| Compound | Symmetry | System | Theory | Remark | Result |
|---|---|---|---|---|---|
| gas-phase dissociative electron attachment e⁻ + GaCl2(OtBu) → GaCl2⁻ + OtBu | - | - | r2SCAN-D4//ωB97X-D3(BJ) | not checked against measurements | thermochemical threshold energy at 0 K 0.59 eV |
| Si(100)-(2×1) with one OH and one H coadsorbed on each dimer in a non-alternating arrangement along the row | - | C atom (in C5H2F6O2; bonded to H and 2 C) of reacted hexafluoroacetylacetone (enol) (inserted into a surface Si-Si bond), coverage 0.85 per nm² | PBEsol ΔSCF on r2SCAN+rVV10 geometries | not checked against measurements; other products may be lower | core-level C 1s binding-energy shift (relative to C bonded to H and 2 C in gaseous Hhfac) -2.43 eV |
| tetragonal HfO2 | - | Mo interstitial | r2SCAN with HSE06 band edges | a lower state may be missing; less sure for a partly filled d or f shell; an unsure finite-size correction; the host's gap may be too narrow | transition level above valence band (+4/+3) 2.68 eV; transition level below conduction band (+4/+3) 3.68 eV; transition level above valence band (+3/+2) 2.92 eV; transition level below conduction band (+3/+2) 3.44 eV |
| amorphous CaMgSi2O6 network | - | reaction Si-O + H2O → Si-OH + H-O of one molecule with one Si-O bond, at one 1.91 Å bond picked for a low product, with the attacked Si bonded to 5 O, and the leaving O to 2 Si and 1 Mg at angles of 93° and 138° to the bond | r2SCAN+rVV10 | not checked against measurements; a learned potential made the glass; other bonds change too; the search is unsure in glasses with a metal | energy of the molecule beside the bond before it reacts (relative to the free gas and the empty glass) -0.67 eV |
| wurtzite AlN with Cr on 33.3% of the cation sites | - | stress-free, one quasi-random Al32Cr16N48 cell, uniform polarization reversal through the layered hexagonal structure | r2SCAN+rVV10 | not checked against measurements; a structure has almost no gap, so the k-mesh may be too coarse; an electronic state is unsure | switching barrier 49.1 meV per formula unit; energy of the reversed state relative to the start, with the dopants left in place 2.5 meV per formula unit |
| the gas-phase reaction IrF6 + NH3 → IrF5(NH2) + HF | - | - | CCSD(T)//PBE0-D3(BJ) | not checked against measurements; the barrier from the reactants' complex may be much higher | activation enthalpy at 298 K (one step, from separated reactants) 86.6 kJ/mol |
| α-quartz SiO2(0001) with 9.7 F per nm² | - | etch step (*O)2SiF2 + ClF3(g) → (*O)SiF3 + *OClF2 (ClF3 breaking the Si-O back bond), 1.44 nm² cell | RPBE//r2SCAN+rVV10 | r2SCAN+rVV10 missed its lab check on barriers; a lower path may exist; other bonds change too | reverse barrier 0.84 eV |
| the gas-phase reaction GaMe2(nBu) → GaHMe2 + C4H8 | - | C4H8: 1-butene | PBE0-D3(BJ) | - | magnitude of the transition state's imaginary frequency 680 cm-1; C-H distance in the transition state (breaking bond) 1.721 Å; Ga-C distance in the transition state (breaking bond) 2.153 Å; Ga-H distance in the transition state (forming bond) 1.668 Å |
| gaseous 1,3-C4H6 | - | name: 1,3-butadiene | binary-encounter-Bethe (BEB) theory on Hartree-Fock orbitals with an ωB97M-V threshold | not checked against measurements | total electron-impact ionization cross section at 70 eV 9.44 Å²; total electron-impact ionization cross section at 100 eV 9.17 Å²; total electron-impact ionization cross section at 200 eV 7.24 Å²; total electron-impact ionization cross section at 500 eV 4.22 Å²; total electron-impact ionization cross section at 1000 eV 2.55 Å² |
| aqueous-phase deprotonation step [Ge(C2H3O2)(OH)3(H2O)] → [Ge(C2H3O2)(OH)4]⁻ + H⁺ | - | ligand, in any protonation state: acetate | DLPNO-CCSD(T)/CBS//B3LYP-D4 plus ωB97M-V/SMD solvation with no outer waters and a literature proton hydration energy | the same calculation in ωB97M-V/SMD missed its lab check; the method's mean absolute error on like measurements is 4.4 log units | pKa at 25 °C 1.9 |
| diffusion of subsurface C toward the Al/Sc-terminated Al3Sc(111) surface | - | 1.1 C atoms/nm², from its most stable site 2.15 to 4.3 Å deep to that up to 2.15 Å deep | r2SCAN+rVV10 on rescaled rev-vdW-DF2 geometries | not checked against measurements; run without spin, though it may be magnetic | overall barrier (without zero-point energy) 1.87 eV |
| amorphous Si3N4 with surface densities of 4.3 NH2 and 4.3 NH per nm² | - | reaction N-H* + Ti(NMe2)4 → N-Ti(NMe2)3* + HNMe2 (Ti(NMe2)4 = tetrakis(dimethylamido)titanium) at a full inhibitor layer of acetylacetone (enol) (bound by Hacac + NH2* → C5H7O2* + NH3; 3.4 per nm²), less one molecule per cell,, 1.16 nm² cell | r2SCAN+rVV10 | not checked against measurements; a higher saddle may lie on the way; from a constrained structure, not a true saddle; its edge-sharing tetrahedra may be unusually reactive; one patch of a glass that a learned potential made; the slab has a lower form | transition-state energy (relative to the separated reactants) 1.96 eV; activation barrier (from the adsorbed state) 2.62 eV; shift of the transition-state energy by the inhibitor (inhibited less uninhibited surface, each at its best site) 2.36 eV |
| clean Cu(111) | - | reaction Hf(OtBu)4 → Hf(OtBu)3* + OtBu* (Hf(OtBu)4 = tetrakis(tert-butoxo)hafnium) at a full inhibitor layer of butanethiol (bound by BuSH → C4H9S* + ½ H2; 6.1 per nm²), 1.48 nm² cell | r2SCAN+rVV10 | not checked against measurements; a product has no bond to the surface, and might desorb; a surface atom is drawn up, over an unknown barrier; includes a rearrangement of the surface; the inhibitors move aside, over an unknown barrier | reaction energy (from the separated reactants to the adsorbed products) 2.40 eV |
| amorphous WO3 with 4.1 OH per nm² (a model of tungsten's native oxide) | - | reaction O-H* + MoOCl4 → O-MoCl4(OH)*, 1.46 nm² cell, gas at 10 Pa | transition-state theory on rev-vdW-DF2//r2SCAN+rVV10 | this method missed its lab check on sticking probabilities; one patch of a glass that a learned potential made; other bonds change too; the saddle may be that of another motion; with estimated vibrations | log10 of the rate constant of the reaction from the adsorbed state in s⁻¹ (250 °C) 4.0 |
| clean W(110) | - | Hf(NO3)4 adsorbed on a full inhibitor layer of acetic acid (bound by AcOH → C2H3O2* + ½ H2; 7.4 per nm²), 1.48 nm² cell, gas at 10 Pa | transition-state theory on rev-vdW-DF2//r2SCAN+rVV10 | not checked against measurements; its electronic state is in doubt; the adsorbed precursor is ionized, so this holds only at about one per cell; with estimated vibrations | log10 of the equilibrium fractional coverage by the intact molecule, ignoring reactions (250 °C) -6.1 |
| (La, N) co-substituted perovskite SrTiO3 (1 La on Sr sites and 1 N on O sites per 4 formula units) | - | lowest arrangement found, stress-free, space group P1, pseudocubic axes a ≤ b ≤ c, single domain at 0 K and fixed strain | r2SCAN+rVV10 with PBEsol's Born charges and ε∞ | this method missed its lab check; the cell is polar, so this may be a frozen ferroelectric's response; omits the quantum motion that keeps real SrTiO3 non-polar | permittivity between fields of ±1 MV/cm (along a) 157; polarization induced by 1 MV/cm (along a, in the stiffer sense) 11.27 μC/cm²; energy density stored at 1 MV/cm (along a, in the stiffer sense) 4.84 J/cm³; polarization induced by 1 MV/cm (along a, in the softer sense) 16.41 μC/cm²; energy density stored at 1 MV/cm (along a, in the softer sense) 7.02 J/cm³ |
| electron-impact ion-pair formation from gas-phase CF2=CH giving CF2C⁺ and H⁻ | - | parent molecule: 2,2-difluorovinyl radical | ωB97M-V//ωB97X-D3(BJ) | not checked against measurements | thermochemical threshold energy at 0 K 14.22 eV |
| amorphous Al2O3 film on ZnO(11-20) | - | mean line of the regular Al atoms inside the amorphous Al2O3 in a stack | r2SCAN ΔSCF on HSE06 geometries | one small model of the interface | core-level Al 2p binding energy (from the valence band maximum of ZnO, calibrated to one measured line) 73.14 eV |
| rutile TiO2 with 1 Mg for Ti and 1 O vacancy in 8 formula units | - | lowest arrangement found, (110) film clamped to the lattice of MoO2, space group P1 | r2SCAN+rVV10 | not checked against measurements; for one orientation of the dopants | mean bond length of Mg 1.973 Å; shortest bond of Mg 1.882 Å; effective coordination number of Mg 4.7; largest displacement of Mg from its ideal site 0.09 Å; mean bond length of Ti 1.903 Å; shortest bond of Ti 1.720 Å |
| MoP | P-6m2, no. 187 | vacancy-mediated migration of Co, on Mo's site, paired with a vacancy of Mo | RPBE on r2SCAN geometries | not checked against measurements; activation energies built on it missed their lab check | migration barrier (within the (001) plane) 3.61 eV; upper bound on the migration barrier (in all three dimensions) 4.46 eV; top of the highest hop in which the guest moves (above the lowest guest-vacancy pair) 1.19 eV |
| gas-phase reaction InF3(CO) → InF3 + CO | - | - | a collision-limit estimate on ωB97M(2)//PBE0-D3(BJ) | not checked against measurements | log10 of an upper bound on the high-pressure rate constant in s⁻¹ (200 °C) 11.2; log10 of an upper bound on the high-pressure rate constant in s⁻¹ (300 °C) 12.1; log10 of an upper bound on the high-pressure rate constant in s⁻¹ (400 °C) 12.7 |
| a shorted capacitor of wurtzite Al0.67Sc0.33N (0001) between Pt(111) electrodes | - | 8 cation planes thick, ordered alloy with zigzag chains of the rarer cation, fcc Pt strained to fit the film, abrupt single-domain model, with 1/3 H added for each outermost cation at its top interface, at the bottom electrode | RPBE on r2SCAN+rVV10 geometries | the same calculation in r2SCAN+rVV10 missed its lab check; includes any change in the interface's bonding | change in the electron barrier on polarization switching (pointing away from the electrode minus toward it) -0.28 eV |
| a-GaZnO (Ga:Zn = 1:1) | - | Ga atom (with a share of the trapped electrons; neighbours O at 1.83, 1.90 and 1.95 Å; nearest metal Ga at 2.38 Å; 2.29 Å from the defect) at an O vacancy holding one H (charge -1; as H on metal; the missing O was bonded to 3 Ga; nearest metals Ga at 1.8 Å, Ga at 1.9 Å, Ga at 2.3 Å, Zn at 3.1 Å and Zn at 3.2 Å) | HSE06 on r2SCAN geometries | such values missed their lab check; a learned potential made the glass; metals trap two of the electrons, and in HSE06 such forms are almost never as stable as charge +1 | quadrupole coupling C_Q of ⁷¹Ga 29.9 MHz; field-gradient asymmetry η 0.45 |
| gas-phase ion-pair formation e⁻ + GeMe2I2 → GeMeI2⁻ + CH3⁺ + e⁻ | - | - | B2GP-PLYP-D3(BJ)//ωB97X-D3(BJ) | not checked against measurements | thermochemical threshold energy at 0 K 9.91 eV |